DFT results

r2SCAN on HSE06 geometries run on wurtzite AlN, aluminum-site magnesium adjacent to nitrogen-site carbon, charge 0, spin 1, about Cs symmetry, nucleus: N with 4 Al at 1.88 to 1.90 Å, 2.97 Å from the atom with the most spin, mean of 2 alike (remark: the ground state is unsure; in a test radical the isotropic part was over 25% off the all-electron value) finished: isotropic part of the nitrogen-14 hyperfine tensor = 4.12 MHz, axial part b of the ¹⁴N hyperfine interaction (A∥ = a_iso + 2b) = 1.95 MHz
HSE06 run on BN [F-43m, no. 216], boron-site beryllium adjacent to boron-site beryllium, charge -1, spin 1/2, about C2v symmetry, nucleus: N with 2 B at 1.49 Å and 2 Be at 1.69 to 1.70 Å, with the most spin finished: isotropic part of the nitrogen-14 hyperfine tensor = 14.3 MHz, axial part b of the ¹⁴N hyperfine interaction (A∥ = a_iso + 2b) = 23.9 MHz, CQ(¹⁴N) = 2.75 MHz, asymmetry parameter η = 0.73, Voronoi atomic spin population ρ = 0.419 electrons, s-projected spin magnetization within the atom's PAW sphere = 0.011 electrons